formula & space group & functional & electron effective mass m* [m_e] \\
\hline
SrAuTeO$_6$ & C2, No. 5 & r2SCAN meta-GGA & 11.00 \\